A-lanthanum oxide, Ge–vacancy defect pair (Ge_La–Va_O), q = +3, O sites with O–La = 2.73 Å (×6) and O–La = 2.37–2.45 Å (×4), respectively | r²SCAN (remark: such values missed their lab check, which had only other elements) | initial-state La 3d core-level shift ΔEB with respect to the perfect crystal for the atom at 4.8 Å from the defect centre: 0.34 eV | initial-state La 3d core-level shift ΔEB with respect to the perfect crystal for the atom at 5.4 Å from the defect centre: 0.54 eV